Computed values

- GaAs (space group F-43m) doped with 3.4×10²⁰ cm⁻³ Pb occupying 1.56% of the Ga sublattice, periodic neutral impurities, r2SCAN lattice of the undoped host, spin-orbit coupling neglected: TASK on r2SCAN geometries (remark: not checked against measurements) conduction band energy at the L point with respect to the CBM in the pristine host 0.338 eV
- ZnTe (space group F-43m) doped with 5.6×10²⁰ cm⁻³ Al occupying 3.12% of the Zn sublattice, periodic impurity array (q = 0), undoped r2SCAN+rVV10 latt. params., w/o SOC: LAK on r2SCAN geometries (remark: not checked against measurements) conduction band energy at the L point with respect to the CBM in the pristine host 0.255 eV, shift of the L-point conduction band valley relative to E_C after doping 0.009 eV
- AlSb (space group F-43m) doped with 2.7×10²⁰ cm⁻³ Be occupying 1.56% of the Al sublattice, periodic impurity array (q = 0), undoped r2SCAN+rVV10 latt. params., w/o SOC: TASK on r2SCAN geometries (remark: not checked against measurements) conduction band energy at the L point with respect to the CBM in the pristine host 0.373 eV, shift of the L-point conduction band valley relative to E_C after doping -0.007 eV, position of the Γ conduction-band minimum relative to E_c before doping 0.956 eV, change with doping in the energy of the zone-centre valley relative to the conduction band edge -0.009 eV
- SiGe (space group F-43m) doped with 3.7×10²⁰ cm⁻³ Tl occupying 1.56% of the Si sublattice, ordered alloy, neutral dopants in a periodic supercell, undoped r2SCAN lattice parameters, without SOC: TASK on r2SCAN geometries (remark: not checked against measurements) conduction band energy at the L point with respect to the CBM in the pristine host 0.541 eV, shift of the L-point conduction band valley relative to E_C after doping -0.010 eV